First-principles data

The reaction [CH3O3S]* + HfCp(NMe2)3 → NMe2* + [CH3O3S]Hf(C5H5)(NMe2)2* (HfCp(NMe2)3 = (cyclopentadienyl)tris(dimethylamido)hafnium) at a full inhibitor layer of methanesulfonic acid (bound by MeSO3H → CH3SO3* + ½ H2; 5.7 per nm²), less one molecule per cell, on clean Ru(0001) (supercell area 1.57 nm², p_gas = 10 Pa) was studied in transition-state theory on r2SCAN+rVV10 (remark: not checked against measurements; from a constrained structure, not a true saddle; with estimated vibrations), where its lg(A/s⁻¹) for the forward reaction of the adsorbed reactant, T = 250 °C equals 8.4 and its log10 k_fwd (k_fwd in s⁻¹, adsorbed reactant) at 250 °C equals -19.5. The reaction [C2H3O2]* + AlMe2(OiPr) → Me* + [C2H3O2]AlMe(OiPr) (AlMe2(OiPr) = isopropoxodimethylaluminium) at a full inhibitor layer of acetic acid (bound by AcOH + OH* → C2H3O2* + H2O; 3.4 per nm²) on a-SiO₂ with a surface OH coverage of 4.1 per nm² (supercell area 1.45 nm², p_gas = 10 Pa) was studied in transition-state theory on r2SCAN+rVV10 (remark: not checked against measurements; an unconfirmed saddle; one patch of a glass that a learned potential made; the slab has a lower form; with estimated vibrations), where its lg(A/s⁻¹) for the forward reaction of the adsorbed reactant, T = 250 °C equals 13.1 and its log10 k_fwd (k_fwd in s⁻¹, adsorbed reactant) at 250 °C equals -2.4. The reaction [C5H7O2]* + HfCl4 → Cl* + [C5H7O2]HfCl3* at a full inhibitor layer of acetylacetone (enol) (bound by Hacac + OH* → C5H7O2* + H2O; 2.0 per nm²), less one molecule per cell, on a-TiO₂ with a surface OH coverage of 4.1 per nm² (supercell area 1.46 nm², p_gas = 10 Pa) was studied in transition-state theory on r2SCAN+rVV10 (remark: not checked against measurements; from a constrained structure, not a true saddle; one patch of a glass that a learned potential made; with estimated vibrations), where its lg(A/s⁻¹) for the forward reaction of the adsorbed reactant, T = 250 °C equals 13.1 and its log10 k_fwd (k_fwd in s⁻¹, adsorbed reactant) at 250 °C equals 6.8. The reaction N-[C4H8O]* + Hf(OtBu)4 → N-Hf(OtBu)3* + [C4H8O]OtBu* (Hf(OtBu)4 = tetrakis(tert-butoxo)hafnium) at a full inhibitor layer of butanal (bound by butanal → C4H8O*; 0.9 per nm²) on non-crystalline Si₃N₄ with 4.3 surface NH₂ and 4.3 surface NH per square nanometer (supercell area 1.16 nm², p_gas = 10 Pa) was studied in transition-state theory on r2SCAN+rVV10 (remark: not checked against measurements; a higher saddle may lie on the way; an unconfirmed saddle; crowded by its periodic images; its edge-sharing tetrahedra may be unusually reactive; one patch of a glass that a learned potential made; the slab has a lower form; with estimated vibrations), where its lg(A/s⁻¹) for the forward reaction of the adsorbed reactant, T = 250 °C equals 9.9 and its log10 k_fwd (k_fwd in s⁻¹, adsorbed reactant) at 250 °C equals -15.2. The reaction Ru(C6H6)(chd) → C12H13Ru* + H* (by C-H scission; Ru(C6H6)(chd) = (benzene)(1,3-cyclohexadiene)ruthenium) on Mo native oxide, modeled as a-MoO₃ with 4.1 OH/nm² (supercell area 1.46 nm², p_gas = 10 Pa) was studied in transition-state theory on r2SCAN+rVV10 (remark: this method missed its lab check on sticking probabilities; a lower path may exist; an upper limit; its electronic state is in doubt; one patch of a glass that a learned potential made; with estimated vibrations), where its lg(A/s⁻¹) for the forward reaction of the adsorbed reactant, T = 250 °C equals 13.0 and its log10 k_fwd (k_fwd in s⁻¹, adsorbed reactant) at 250 °C equals -1.4. The reaction MoCl5 → MoCl4* + Cl* at a full inhibitor layer of methanesulfonic acid (bound by MeSO3H → CH3SO3* + ½ H2; 5.9 per nm²), less one molecule per cell, on bare Mo(110) (1.54 nm² cell, gas at 10 Pa) was studied in transition-state theory on r2SCAN+rVV10 (remark: not checked against measurements; a higher saddle may lie on the way; an unconfirmed saddle; each molecule is taken to wait as the bound ion; the adsorbed precursor is ionized, so this holds only at about one per cell; the reference layer relaxed to a lower form; with estimated vibrations), where its lg(A/s⁻¹) for the forward reaction of the adsorbed reactant, T = 400 °C equals 12.0 and its log10 k_fwd (k_fwd in s⁻¹, adsorbed reactant) at 400 °C equals -4.2. The reaction Mo(CO)6 → Mo(CO)5* + CO at a full inhibitor layer of pivalic acid (bound by tBuCOOH + OH* → C5H9O2* + H2O; 3.6 per nm²) on amorphous Al2O3 with 7.2 OH per nm² (1.11 nm² cell, gas at 10 Pa) was studied in transition-state theory on r2SCAN+rVV10 (remark: not checked against measurements; from a constrained structure, not a true saddle; one patch of a glass that a learned potential made; the slab has a lower form; with estimated vibrations), where its lg(A/s⁻¹) for the forward reaction of the adsorbed reactant, T = 250 °C equals 12.3 and its log10 k_fwd (k_fwd in s⁻¹, adsorbed reactant) at 250 °C equals -43.4. Within transition-state theory on r2SCAN+rVV10, the reaction [I]* + HfCp(NMe2)3 → NMe2* + [I]Hf(C5H5)(NMe2)2 (HfCp(NMe2)3 = (cyclopentadienyl)tris(dimethylamido)hafnium) at a full inhibitor layer of iodoethane (bound by EtI → C2H5* + I*; 1.7 per nm²) on amorphous HfO2 with 6.7 OH per nm² (1.19 nm² cell, gas at 10 Pa) (remark: not checked against measurements; from a constrained structure, not a true saddle; one patch of a glass that a learned potential made; with estimated vibrations) is found to have a lg(A/s⁻¹) for the forward reaction of the adsorbed reactant, T = 250 °C of 8.1 and a log10 k_fwd (k_fwd in s⁻¹, adsorbed reactant) at 250 °C of -3.2.